HfIrSn [P-62m], compare: structure by PBEsol against the same structure → PBEsol energy relative to the lower-energy structure in its trial report -16 meV per atom
rock-salt HfN [Fm$\bar{3}$m], compare: structure by PBEsol against the same structure → PBEsol energy relative to the lower-energy structure in its trial report 19 meV per atom
SrCN$_{2}$ [I4/mcm], compare: structure by PBEsol against the same structure → PBEsol energy relative to the lower-energy structure in its trial report 32 meV per atom
Th$_{2}$N$_{2}$Te [P$\bar{3}$m1], compare: structure by PBEsol against the same structure → PBEsol energy relative to the lower-energy structure in its trial report 78 meV per atom
Te2I [P4/nmm], compare: structure by PBEsol against the same structure → PBEsol energy relative to the lower-energy structure in its trial report 46 meV per atom